First-principles data

GaAl(PO<sub>4</sub>)<sub>2</sub> [C2] / r2SCAN / volume: 14.2 Å³/atom
Cs<sub>2</sub>Zn<sub>3</sub>S<sub>4</sub> [Ibam] / r2SCAN+rVV10 / volume: 25.1 Å³/atom
FeVSe4 [Cm] / r2SCAN+rVV10 / volume: 19.6 Å³/atom
BaSrZn<sub>2</sub>O<sub>2</sub>Te<sub>2</sub> [P3m1] / r2SCAN / volume: 24.7 Å³/atom